DFT results

Q: What does DFT (PBE) give for a neutral lithium vacancy defect (next to 10 Li and 4 Mg) in triclinic Mg₂Li₃ (space group P-1, #2) (35 atoms/cell)?
A: The DOS near E_F (about ±0.4 eV) is 0.455 states/eV per atom.

Q: What does PBE+rVV10L give for rhombohedral Cu₃InO₂ (space group R-3m, #166)?
A: The DOS near E_F (about ±0.4 eV) is 0.109 states/eV per atom.

Q: What does rev-vdW-DF2 give for orthorhombic TaMo₂TiS₈ (space group Pmm2, #25)?
A: The DOS near E_F (about ±0.4 eV) is 0.499 states/eV per atom.

Task: estimate the revPBE result for fcc platinum (remark: doubtful: the average over energy may be far from the value at the Fermi level itself, and can even change the other way).
Answer: DOS near E_F (about ±0.4 eV) 1.495 states/eV per atom

Task: estimate the r2SCAN meta-GGA result for SnSi2Ge3 (space group P3m1).
Answer: DOS near E_F (about ±0.4 eV) 0.050 states/eV per atom

Task: estimate the vdW-DF result for a bismuth dopant on a tin site in trigonal SnGeSe₄ (space group P-3m1, #164) (site fraction 1/4).
Answer: DOS near E_F (about ±0.4 eV) 0.328 states/eV per atom

Q: What does r2SCAN meta-GGA give for a zinc dopant on an aluminum site (site 2 of 4) in monoclinic AlAg (space group Pm, #6) (site fraction 1/16)?
A: The DOS near E_F (about ±0.4 eV) is 0.281 states/eV per atom.

Q: What does WC give for LaTiO3 (space group R-3c)?
A: The DOS near E_F (about ±0.4 eV) is 0.433 states/eV per atom.

Q: What does MS2 give for trigonal CuAl₂ (space group P-3m1, #164)?
A: The DOS near E_F (about ±0.4 eV) is 0.262 states/eV per atom.

Q: What does r2SCAN meta-GGA give for a carbon dopant on a boron site in orthorhombic Mo₃B (space group Cmcm, #63) (site fraction 1/6)?
A: The DOS near E_F (about ±0.4 eV) is 0.603 states/eV per atom.

Q: What does DFT (PBEsol) give for P substituting for B in CrB (space group Cmcm) (1 in 12)?
A: The DOS near E_F (about ±0.4 eV) is 0.687 states/eV per atom.

Task: estimate the DFT (PBEsol) result for rhombohedral Al₄CuPt₃ (space group R3, #146) (remark: doubtful: the average over energy may be far from the value at the Fermi level itself, and can even change the other way).
Answer: DOS near E_F (about ±0.4 eV) 0.218 states/eV per atom

Task: estimate the DFT (PBEsol) result for a neutral platinum-on-cobalt antisite in monoclinic Pt₃CoGe₂Si₂ (space group Pm, #6) (32 atoms/cell).
Answer: DOS near E_F (about ±0.4 eV) 0.267 states/eV per atom

Task: estimate the RPBE result for a platinum dopant on a gold site in cubic AuIrMo₆ (space group Pm-3, #200) (site fraction 1/4) (remark: doubtful: the average over energy may be far from the value at the Fermi level itself, and can even change the other way).
Answer: DOS near E_F (about ±0.4 eV) 1.061 states/eV per atom

Q: What does r2SCAN meta-GGA give for orthorhombic TiHfB₄ (space group Immm, #71)?
A: The DOS near E_F (about ±0.4 eV) is 0.114 states/eV per atom.

Q: What does DFT-LDA give for rhombohedral Zr₂Al₄C₅ (space group R-3m, #166)?
A: The DOS near E_F (about ±0.4 eV) is 0.172 states/eV per atom.

Q: What does r2SCAN+SOC give for monoclinic W₂MoZrTe₈ (space group Pm, #6)?
A: The DOS near E_F (about ±0.4 eV) is 0.442 states/eV per atom.

Q: What does DFT (PBE) give for hexagonal Cu₅Sr (space group P6/mmm, #191) ((0001) biaxial strain, ε_∥ = +3%)?
A: The DOS near E_F (about ±0.4 eV) is 0.406 states/eV per atom.

Q: What does DFT (PBEsol) give for OsO2 (space group P42/mnm)?
A: The DOS near E_F (about ±0.4 eV) is 0.557 states/eV per atom.

Task: estimate the revTPSS result for trigonal Ti₂TaSi₃C₆ (space group P3m1, #156) (remark: doubtful: the average over energy may be far from the value at the Fermi level itself, and can even change the other way).
Answer: DOS near E_F (about ±0.4 eV) 0.181 states/eV per atom

Q: What does DFT (PBEsol) give for an antimony dopant on a silicon site (next to 2 Ni, 4 Pt and 2 Si) in monoclinic NiPt₃Si₄ (space group Pm, #6) (12.5% Sb doping)?
A: The DOS near E_F (about ±0.4 eV) is 0.302 states/eV per atom.

Q: What does r2SCAN meta-GGA give for Mg5Zn3 (space group Amm2)?
A: The DOS near E_F (about ±0.4 eV) is 0.276 states/eV per atom.

Q: What does rSCAN give for trigonal GaIn₂Sb₃ (space group P3m1, #156) ((0001) biaxial strain ε = +2% (a {111} plane of the underlying cubic structure)) (remark: doubtful)?
A: The DOS near E_F (about ±0.4 eV) is 0.041 states/eV per atom.

Q: What does DFT (PBEsol) give for Cl substituting for N (next to 3 Hf and 3 Zr) in HfZr2N3 (space group P-3m1) (1 in 12)?
A: The DOS near E_F (about ±0.4 eV) is 0.332 states/eV per atom.

Q: What does r2SCAN+rVV10 give for an antimony dopant on a tungsten site in hexagonal WNbS₂Se₂ (space group P-6m2, #187) (25% Sb doping) (remark: doubtful)?
A: The DOS near E_F (about ±0.4 eV) is 0.510 states/eV per atom.

Q: What does DFT-LDA give for a neutral interstitial carbon atom in hexagonal molybdenum mononitride (space group P6₃/mmc, #194) (32 atoms/cell)?
A: The DOS near E_F (about ±0.4 eV) is 0.409 states/eV per atom.

Task: estimate the DFT (PBEsol) result for a neutral interstitial oxygen atom in tetragonal Zr₂N (space group P4₂/mnm, #136) (24 atoms/cell).
Answer: DOS near E_F (about ±0.4 eV) 0.489 states/eV per atom

Q: What does DFT (PBE) give for a fluorine dopant on a nitrogen site (site 2 of 2) in trigonal NbTaN (space group P31m, #157) (site fraction 1/9)?
A: The DOS near E_F (about ±0.4 eV) is 0.480 states/eV per atom.

Q: What does optB88-vdW give for a neutral tellurium vacancy defect in hexagonal GaSc₆Te₂ (space group P-62m, #189) (27 atoms/cell)?
A: The DOS near E_F (about ±0.4 eV) is 1.221 states/eV per atom.

Task: estimate the rev-vdW-DF2 result for cubic BiCa₆SiN₂ (space group Fm-3m, #225).
Answer: DOS near E_F (about ±0.4 eV) 0.532 states/eV per atom

Q: What does r2SCAN meta-GGA give for a selenium dopant on an antimony site in rhombohedral AlInNSb (space group R3m, #160) (site fraction 1/7)?
A: The DOS near E_F (about ±0.4 eV) is 0.168 states/eV per atom.

Task: estimate the DFT (PBE) result for a cadmium dopant on an indium site (site 2 of 2) in hexagonal Ga₃In₂Sc₃ (space group P-6m2, #187) (25% Cd doping).
Answer: DOS near E_F (about ±0.4 eV) 0.826 states/eV per atom